Q: What does r2SCAN + SOC + Boltzmann transport with a constant mean free path give for Nb$_{4}$N$_{5}$ [I4/m] (r2SCAN-relaxed structure) (remark: not checked against measurements)?
A: The transverse orbital magnetoresistance Δρ/ρ (averaged over three axes, with field times mean free path at 100 T nm) is 0.79 %, the transverse orbital magnetoresistance Δρ/ρ (averaged over three axes, with field times mean free path at 1000 T nm) is 28 %, the longitudinal orbital magnetoresistance Δρ/ρ (averaged over three axes, with field times mean free path at 100 T nm) is 0.15 % and the longitudinal orbital magnetoresistance Δρ/ρ (averaged over three axes, with field times mean free path at 1000 T nm) is 4.7 %.

Q: What does DD-PBE0 give for an O vacancy holding two H in amorphous In-Ga oxide (In:Ga = 1:1) (remark: a learned potential made the glass; not checked against measurements)?
A: The standard deviation over sites of the transition level (+2/0) is 0.22 eV and the standard deviation over sites of the transition level (+2/0, after any downhill hop at each charge) is 0.25 eV.

Task: estimate the r2SCAN result for an H atom (of a hydroxyl; nearest O at 0.971 and 2.07 Å; its O has Ga at 1.88 Å (which has 5 O), In at 2.21 Å (6 O)) at interstitial H (charge +1; as a hydroxyl; nearest metals Ga at 2.4 Å, In at 2.4 Å, Zn at 2.5 Å, Ga at 2.6 Å and Ga at 2.9 Å) in amorphous multicomponent oxide with In, Ga and Zn cations in a mole ratio of 2:3:1 (remark: such values missed their lab check, which had only other elements; a learned potential made the glass).
Answer: quadrupole coupling C_Q of ²H 0.277 MHz and field-gradient asymmetry η 0.07

Q: What does LAK on r2SCAN+rVV10 geometries give for 2H-WSe$_{2}$:As (P63/mmc, [As] = 5.0×10²⁰ cm⁻³, 1.56% of Se sites) (non-SOC calculation, bulk layered phase, ordered array of charge-neutral dopants, undoped lattice constants from r2SCAN+rVV10) (remark: the same calculation in HSE06 missed its lab check; the sampled k-points may miss some valleys)?
A: The optical effective mass of the holes is 0.882 m_e and the unscreened plasma energy is 0.888 eV.